## zirconium in place of an palladium atom in amorphous Pd80Si20, avg. over sites
PBEsol on r2SCAN geometries results
remark: not checked against measurements; a learned potential made the glass; some hops end in hardly any well; sites were chosen for an easy hop of the host's atom
barrier to hop into a neighbouring Pd vacancy: 0.40 eV